First-principles data

| compound | case | method | isotropic ¹³C hyperfine coupling constant [MHz] | dipolar part of the ¹³C hyperfine interaction, (A∥ − A_iso)/2 [MHz] | Voronoi spin population of the atom [electrons] | Ns↑ − Ns↓ in the atom's PAW sphere [electrons] | integrated p spin density inside the atomic PAW sphere [electrons] |
|---|---|---|---|---|---|---|---|
| 4H-SiC | magnesium-hydrogen pair (Mg_Si–H_i), 4H polytype, charge 0, spin 1/2, on the quasi-cubic site of Si, about C1 symmetry, nucleus: C with 3 Si at 1.85 to 1.87 Å and 1 Mg at 2.07 Å, with the most spin | HSE06 | 43.7 | 44.9 | 0.463 | 0.015 | 0.253 |